Simulation summary

CH₂CHNCH₂/NiSi₂(111) (Si-terminated) | detailed balance with unit sticking on RPBE//rev-vdW-DF2 (remark: the same calculation in rev-vdW-DF2 missed its lab check on binding energies) | desorption rate constant at 200 °C, log10(k/s⁻¹) 8.3 | desorption rate constant at 300 °C, log10(k/s⁻¹) 10.1 | desorption rate constant at 400 °C, log10(k/s⁻¹) 11.3
CH₂CCCCH₂ surface species on ScSi(010) with Sc and Si in the topmost layer (axis lengths c < a < b) | detailed balance with unit sticking on rev-vdW-DF2 (remark: this method missed its lab check on binding energies) | desorption rate constant at 200 °C, log10(k/s⁻¹) -17.7 | desorption rate constant at 300 °C, log10(k/s⁻¹) -11.5 | desorption rate constant at 400 °C, log10(k/s⁻¹) -7.2
RhCl(CO)₂(ads) on Rh(211) | detailed balance with unit sticking on RPBE//rev-vdW-DF2 (remark: the same calculation in rev-vdW-DF2 missed its lab check on binding energies; some starts fell apart, so it may be short-lived) | desorption rate constant at 200 °C, log10(k/s⁻¹) -10.0 | desorption rate constant at 300 °C, log10(k/s⁻¹) -5.2 | desorption rate constant at 400 °C, log10(k/s⁻¹) -1.9
AlCpCl2 adsorbed on Al-terminated Al3Ti(110) | detailed balance with unit sticking on r²SCAN+rVV10//rev-vdW-DF2 (remark: the same calculation in rev-vdW-DF2 missed its lab check on binding energies) | desorption rate constant at 200 °C, log10(k/s⁻¹) -4.5 | desorption rate constant at 300 °C, log10(k/s⁻¹) -0.7 | desorption rate constant at 400 °C, log10(k/s⁻¹) 2.0
SiClI₃/TaSi₂(101̄2) (Si-terminated) | detailed balance with unit sticking on rev-vdW-DF2 (remark: this method missed its lab check on binding energies) | desorption rate constant at 200 °C, log10(k/s⁻¹) 10.2 | desorption rate constant at 300 °C, log10(k/s⁻¹) 11.3 | desorption rate constant at 400 °C, log10(k/s⁻¹) 12.1
Si(CH3)3(OCH(CH2N(CH3)2)(CH3)) adsorbed on Ni(111) | detailed balance with unit sticking on rev-vdW-DF2 (remark: this method missed its lab check on binding energies) | desorption rate constant at 200 °C, log10(k/s⁻¹) 4.3 | desorption rate constant at 300 °C, log10(k/s⁻¹) 6.9 | desorption rate constant at 400 °C, log10(k/s⁻¹) 8.6
BH₂F(ads) on Mo(111) | detailed balance with unit sticking on rev-vdW-DF2 (remark: this method missed its lab check on binding energies) | desorption rate constant at 200 °C, log10(k/s⁻¹) -3.7 | desorption rate constant at 300 °C, log10(k/s⁻¹) -0.1 | desorption rate constant at 400 °C, log10(k/s⁻¹) 2.4
CH₃CHCH₂ adsorption on Ni-terminated δ-Ni₂Si(100), axes ordered b < a < c | detailed balance with unit sticking on optB88-vdW//rev-vdW-DF2 (remark: the same calculation in rev-vdW-DF2 missed its lab check on binding energies) | desorption rate constant at 200 °C, log10(k/s⁻¹) 3.1 | desorption rate constant at 300 °C, log10(k/s⁻¹) 5.5 | desorption rate constant at 400 °C, log10(k/s⁻¹) 7.1
SiF2 adsorbed on W(110) | detailed balance with unit sticking on rev-vdW-DF2 (remark: this method missed its lab check on binding energies) | desorption rate constant at 200 °C, log10(k/s⁻¹) -8.8 | desorption rate constant at 300 °C, log10(k/s⁻¹) -4.4 | desorption rate constant at 400 °C, log10(k/s⁻¹) -1.3
CH₃CHCHCCH adsorbed on the Al/Ir termination of IrAl(110) | detailed balance with unit sticking on r²SCAN+rVV10//rev-vdW-DF2 (remark: the same calculation in rev-vdW-DF2 missed its lab check on binding energies) | desorption rate constant at 200 °C, log10(k/s⁻¹) -14.2 | desorption rate constant at 300 °C, log10(k/s⁻¹) -8.3 | desorption rate constant at 400 °C, log10(k/s⁻¹) -4.1
SiBr₄ on Si-terminated C54-TiSi₂(111) | detailed balance with unit sticking on r²SCAN+rVV10//rev-vdW-DF2 (remark: the same calculation in rev-vdW-DF2 missed its lab check on binding energies) | desorption rate constant at 200 °C, log10(k/s⁻¹) 12.1 | desorption rate constant at 300 °C, log10(k/s⁻¹) 12.8 | desorption rate constant at 400 °C, log10(k/s⁻¹) 13.2
iPr-dad adsorbed on Ni/Si-terminated NiSi(111), iPr-dad: 1,4-diisopropyl-1,4-diazabutadiene | detailed balance with unit sticking on RPBE//rev-vdW-DF2 (remark: the same calculation in rev-vdW-DF2 missed its lab check on binding energies; the surface itself rearranges) | desorption rate constant at 200 °C, log10(k/s⁻¹) 7.7 | desorption rate constant at 300 °C, log10(k/s⁻¹) 9.9 | desorption rate constant at 400 °C, log10(k/s⁻¹) 11.5
CH2CCHCCH adsorbed on Al/Co-terminated CoAl(110) | detailed balance with unit sticking on RPBE//rev-vdW-DF2 (remark: the same calculation in rev-vdW-DF2 missed its lab check on binding energies) | desorption rate constant at 200 °C, log10(k/s⁻¹) -11.8 | desorption rate constant at 300 °C, log10(k/s⁻¹) -6.3 | desorption rate constant at 400 °C, log10(k/s⁻¹) -2.4
Al(C₂H₅)₂(acetylacetonate) adsorbed on Al/Rh-terminated RhAl(110), acac: acetylacetonate | detailed balance with unit sticking on r²SCAN+rVV10//rev-vdW-DF2 (remark: the same calculation in rev-vdW-DF2 missed its lab check on binding energies) | desorption rate constant at 200 °C, log10(k/s⁻¹) 0.1 | desorption rate constant at 300 °C, log10(k/s⁻¹) 3.8 | desorption rate constant at 400 °C, log10(k/s⁻¹) 6.3
SiH₃N(C(CH₃)(NCH(CH₃)₂))(CH(CH₃)₂) on Si-terminated CoSi₂(111) | detailed balance with unit sticking on rev-vdW-DF2 (remark: this method missed its lab check on binding energies) | desorption rate constant at 200 °C, log10(k/s⁻¹) 9.5 | desorption rate constant at 300 °C, log10(k/s⁻¹) 11.1 | desorption rate constant at 400 °C, log10(k/s⁻¹) 12.3
MoOCl* on the Si-terminated hexagonal MoSi₂(101̄1) surface | detailed balance with unit sticking on RPBE//rev-vdW-DF2 (remark: the same calculation in rev-vdW-DF2 missed its lab check on binding energies) | desorption rate constant at 200 °C, log10(k/s⁻¹) -21.5 | desorption rate constant at 300 °C, log10(k/s⁻¹) -14.4 | desorption rate constant at 400 °C, log10(k/s⁻¹) -9.5
CH₃N(CH₃)CCH adsorbed on the Al/Ni termination of NiAl(110) | detailed balance with unit sticking on RPBE//rev-vdW-DF2 (remark: the same calculation in rev-vdW-DF2 missed its lab check on binding energies) | desorption rate constant at 200 °C, log10(k/s⁻¹) 4.3 | desorption rate constant at 300 °C, log10(k/s⁻¹) 6.7 | desorption rate constant at 400 °C, log10(k/s⁻¹) 8.3
CH₃OH/NbSi₂(101̄2) (Si-terminated) | detailed balance with unit sticking on rev-vdW-DF2 (remark: this method missed its lab check on binding energies) | desorption rate constant at 200 °C, log10(k/s⁻¹) 10.4 | desorption rate constant at 300 °C, log10(k/s⁻¹) 11.3 | desorption rate constant at 400 °C, log10(k/s⁻¹) 12.0
c-CH₂CH₂CH₂CHCH/Ru(101̄1) | detailed balance with unit sticking on r²SCAN+rVV10//rev-vdW-DF2 (remark: the same calculation in rev-vdW-DF2 missed its lab check on binding energies) | desorption rate constant at 200 °C, log10(k/s⁻¹) -4.6 | desorption rate constant at 300 °C, log10(k/s⁻¹) -0.7 | desorption rate constant at 400 °C, log10(k/s⁻¹) 2.0
Hacac adsorbed on Al-terminated RuAl(100), Hacac: acetylacetone (enol) | detailed balance with unit sticking on optB88-vdW//rev-vdW-DF2 (remark: the same calculation in rev-vdW-DF2 missed its lab check on binding energies; some starts fell apart, so it may be short-lived) | desorption rate constant at 200 °C, log10(k/s⁻¹) -9.5 | desorption rate constant at 300 °C, log10(k/s⁻¹) -4.4 | desorption rate constant at 400 °C, log10(k/s⁻¹) -0.9
Al(CH₃)ClF* on γ-TiAl(110) with Al termination | detailed balance with unit sticking on RPBE//rev-vdW-DF2 (remark: the same calculation in rev-vdW-DF2 missed its lab check on binding energies) | desorption rate constant at 200 °C, log10(k/s⁻¹) 6.3 | desorption rate constant at 300 °C, log10(k/s⁻¹) 8.2 | desorption rate constant at 400 °C, log10(k/s⁻¹) 9.5
adsorbed SiH₃N(C(CH₃)(NCH₃))(CH₃) on the (111) surface of copper | detailed balance with unit sticking on r²SCAN+rVV10//rev-vdW-DF2 (remark: the same calculation in rev-vdW-DF2 missed its lab check on binding energies; some starts fell apart, so it may be short-lived) | desorption rate constant at 200 °C, log10(k/s⁻¹) 3.8 | desorption rate constant at 300 °C, log10(k/s⁻¹) 6.5 | desorption rate constant at 400 °C, log10(k/s⁻¹) 8.4
NH₃ adsorbed on the Co/Si termination of CoSi(100) | detailed balance with unit sticking on r²SCAN+rVV10//rev-vdW-DF2 (remark: the same calculation in rev-vdW-DF2 missed its lab check on binding energies; the slab's lower magnetic state isn't used) | desorption rate constant at 200 °C, log10(k/s⁻¹) 2.2 | desorption rate constant at 300 °C, log10(k/s⁻¹) 4.5 | desorption rate constant at 400 °C, log10(k/s⁻¹) 6.1
AlH₃ adsorbed on the Al/Sc termination of Al₃Sc(111) | detailed balance with unit sticking on rev-vdW-DF2 (remark: this method missed its lab check on binding energies; some starts fell apart, so it may be short-lived) | desorption rate constant at 200 °C, log10(k/s⁻¹) -3.9 | desorption rate constant at 300 °C, log10(k/s⁻¹) -0.5 | desorption rate constant at 400 °C, log10(k/s⁻¹) 1.9